Calculated properties

Within DFT (r2SCAN), Al2SSeTe (P1) (P1 order with 62% unlike pairs) is found to have a CBM effective mass of 0.41 m0.